First-principles data

hexagonal Sc$_3$P$_2$Bi (No. 194), -4.5% uniaxial strain along [0001], other dimensions held | r²SCAN | strain-induced change in total energy: 21.47 meV atom⁻¹ | uniaxial tensile stress (negative in compression): -7.177 GPa
tetragonal CsKCa$_2$Sb$_2$ (No. 99), on the lattice of CsKCa2Bi2 | MVS | energy at which optical absorption first reaches 10 per micrometre: 2.748 eV | reflectance R at λ = 589 nm: 20.43 % | RI at 589 nm: 2.650 | extinction coefficient k at 589 nm: 0.000 | RI at 193 nm: 1.133 | extinction coefficient k at 193 nm: 1.009
tetragonal CsBe$_4$As$_3$ (No. 123) | LDA | mean atomic volume: 17.7 Å³ per atom
MnPt3Ni4 (P4/mmm) | PET-OMat-S (machine-learned potential) (remark: not the ground state) | elastic stiffness constant C$_{44}$: 104.2 GPa | Hill-averaged Poisson ratio: 0.322 | polycrystalline P-wave velocity: 4.593 km/s | transverse wave speed c$_T$ in a polycrystalline solid: 2.353 km/s | Debye temperature from elastic constants: 333.4 K
MgLa2Cu3Al4 (P-4m2) | r²SCAN | lattice parameter along the a axis: 4.307 Å | c-axis lattice parameter: 10.71 Å | density ρ: 5.020 g/cm3 | mean nearest-neighbour distance: 2.675 Å | minimum first-shell distance around Al: 2.453 Å | distance from aluminum to the furthest atom in its first coordination sphere: 2.686 Å
hexagonal MoZrN$_2$ (No. 187) | HSE06 (remark: doubtful) | average v$_F$: 2.686 10⁵ m/s
Y4PdAu2Zn (R-3m), -1% uniaxial strain along [11-20] | HISS | computed electronic band gap: 0.00 eV
trigonal Fe$_9$Al$_2$Pt (No. 164) | r²SCAN | DOS near E$_F$ (about ±0.4 eV): 0.666 states/eV per atom | spin polarisation in the vicinity of the Fermi level: -55.45 % | elastic stiffness constant C$_{11}$: 254.0 GPa | elastic stiffness constant C$_{12}$: 148.5 GPa | elastic stiffness constant C$_{13}$: 94.68 GPa | elastic stiffness constant C$_{33}$: 253.1 GPa